Calculated properties

Calculations on ordered Ga0.5Al0.5N (space group R-3m) (on the lattice of ScAlN2) with rev-vdW-DF2 yield a minimum optical phonon frequency ω_min at the Γ point (imaginary modes negative) of 115.4 cm⁻¹.
With DFT-PBE, we obtain for InAl2N3 (space group Immm) a minimum optical phonon frequency ω_min at the Γ point (imaginary modes negative) of -99.77 cm⁻¹, an average electronic part of the relative permittivity of 6.590 and a mean long-wavelength refractive index of 2.567.
Calculations on Sn3CGe2 (space group P3m1) with DFT (LDA) yield a minimum optical phonon frequency ω_min at the Γ point (imaginary modes negative) of 43.84 cm⁻¹.
Calculations on Ru4Ge3Si (space group R3) with DFT-PBEsol yield a minimum optical phonon frequency ω_min at the Γ point (imaginary modes negative) of 127.0 cm⁻¹.
Calculations on InScO3 (space group R3c) (at 12 GPa) with DFT-PBEsol yield a minimum optical phonon frequency ω_min at the Γ point (imaginary modes negative) of 149.6 cm⁻¹, an average electronic part of the relative permittivity of 4.712, a mean long-wavelength refractive index of 2.171 and an extraordinary minus ordinary refractive index of -0.084.
With MACE-MPA-0 (machine-learned potential), we obtain for Ba2NdIn (space group Fm-3m) a minimum optical phonon frequency ω_min at the Γ point (imaginary modes negative) of 32.09 cm⁻¹.
Calculations on Fe2CoNi5 (space group Pmmm) with MEAM (force field) yield a minimum optical phonon frequency ω_min at the Γ point (imaginary modes negative) of 148.5 cm⁻¹.
With PET-OMAD-S (machine-learned potential), we obtain for AlGa2ScN4 (space group Cmmm) (on the lattice of ScIn2AlN4) a minimum optical phonon frequency ω_min at the Γ point (imaginary modes negative) of -163.1 cm⁻¹.
With PET-OMAD-S (machine-learned potential), we obtain for SnGe4SeTe4 (space group Cm) a minimum optical phonon frequency ω_min at the Γ point (imaginary modes negative) of 44.08 cm⁻¹.
With PET-OMat-S (machine-learned potential), we obtain for Ga3Al3As5Bi (space group P3m1) a minimum optical phonon frequency ω_min at the Γ point (imaginary modes negative) of 31.77 cm⁻¹.
With PET-MAD-S 1.6 (machine-learned potential), we obtain for Na4GeCS6 (space group Cm) a minimum optical phonon frequency ω_min at the Γ point (imaginary modes negative) of 15.83 cm⁻¹.
With MACE-MPA-0 (machine-learned potential), we obtain for VTa2C3 (space group P-3m1) a minimum optical phonon frequency ω_min at the Γ point (imaginary modes negative) of 72.18 cm⁻¹.
With PET-MAD-S 1.6 (machine-learned potential), we obtain for Cs2FCl (space group R-3m) a minimum optical phonon frequency ω_min at the Γ point (imaginary modes negative) of 51.30 cm⁻¹.
With DFT-PBE, we obtain for CsCl-type nickel monoaluminide (+2.4% uniaxial strain along [001]) a minimum optical phonon frequency ω_min at the Γ point (imaginary modes negative) of 292.7 cm⁻¹.
With rigid-ion Morse (force field), we obtain for ordered Mg0.8Zn0.2O (space group I4/m) a minimum optical phonon frequency ω_min at the Γ point (imaginary modes negative) of 199.6 cm⁻¹.
With DFT-PBEsol, we obtain for TaTiC2 (space group R-3m) a minimum optical phonon frequency ω_min at the Γ point (imaginary modes negative) of 192.5 cm⁻¹.
Calculations on a 2D form of BiInPBr (+1% biaxial strain in its plane) with DFT-PBEsol yield a minimum optical phonon frequency ω_min at the Γ point (imaginary modes negative) of 61.03 cm⁻¹.
Calculations on PtAl4 (space group Ccce) with PET-OMat-S (machine-learned potential) yield a minimum optical phonon frequency ω_min at the Γ point (imaginary modes negative) of -37.20 cm⁻¹.
With DFT-PBE, we obtain for Al2BiLuO6 (space group Fm-3m) a minimum optical phonon frequency ω_min at the Γ point (imaginary modes negative) of -289.2 cm⁻¹.
Calculations on CrMo2NbN4 (space group P2/m) with MACE-MPA-0 (machine-learned potential) yield a minimum optical phonon frequency ω_min at the Γ point (imaginary modes negative) of -61.91 cm⁻¹.
With PET-OMat-S (machine-learned potential), we obtain for lead manganite (space group P6_3/mmc) a minimum optical phonon frequency ω_min at the Γ point (imaginary modes negative) of -99.33 cm⁻¹.
With MACE-MPA-0+D3(BJ) (machine-learned potential), we obtain for In3As2Sb (space group Pm) a minimum optical phonon frequency ω_min at the Γ point (imaginary modes negative) of 30.32 cm⁻¹.
With PET-OMAD-S (machine-learned potential), we obtain for zinc-blende aluminium phosphide (space group F-43m) (+1.12% shear strain between [110] and [001]) a minimum optical phonon frequency ω_min at the Γ point (imaginary modes negative) of 430.5 cm⁻¹.
Calculations on titanium(IV) sulfide (space group P-3m1) (on the lattice of SnS2) with DFT (LDA) yield a minimum optical phonon frequency ω_min at the Γ point (imaginary modes negative) of -74.46 cm⁻¹.
With DFT-PBEsol, we obtain for stumpflite (PtSb) a minimum optical phonon frequency ω_min at the Γ point (imaginary modes negative) of 53.80 cm⁻¹.
With DFT (LDA), we obtain for lanthanum hexaboride (space group Pm-3m) a minimum optical phonon frequency ω_min at the Γ point (imaginary modes negative) of 189.5 cm⁻¹.
Calculations on Hg2ZnTe3 (space group Imm2) (+1.5% biaxial strain in the (010) plane) with PET-OMAD-S+D3(BJ) (machine-learned potential) yield a minimum optical phonon frequency ω_min at the Γ point (imaginary modes negative) of 17.18 cm⁻¹.
With DFT-r2SCAN, we obtain for iron pyrite (FeS2) a minimum optical phonon frequency ω_min at the Γ point (imaginary modes negative) of 218.8 cm⁻¹.
With PET-OMAD-S (machine-learned potential), we obtain for Pb2KCsBr6 (space group P4/mmm) a minimum optical phonon frequency ω_min at the Γ point (imaginary modes negative) of -59.42 cm⁻¹.
With SevenNet-l3i5 (machine-learned potential), we obtain for FeTa2Zr (space group P4/mmm) a minimum optical phonon frequency ω_min at the Γ point (imaginary modes negative) of 54.78 cm⁻¹.
With DFT-r2SCAN, we obtain for GaAl2P2Sb (space group P3m1) a minimum optical phonon frequency ω_min at the Γ point (imaginary modes negative) of 60.08 cm⁻¹.
Calculations on tin carbide (space group P6_3mc) with PET-OMAD-S (machine-learned potential) yield a minimum optical phonon frequency ω_min at the Γ point (imaginary modes negative) of 68.61 cm⁻¹.